Q: What does r²SCAN give for a neutral missing Cu atom (v_Cu) (next to 10 Cu and 2 Zn) in Cu7Zn [Fm-3m, No. 225] (32-atom supercell)?
A: The density of states N(E) averaged over approximately E_F ± 0.4 eV is 0.291 states/eV per atom.

Q: What does OFR2 give for Ga substituting for Al (site 1 of 3) in Ca2MgAu3Al4 [C222] (1 in 12)?
A: The density of states N(E) averaged over approximately E_F ± 0.4 eV is 0.486 states/eV per atom.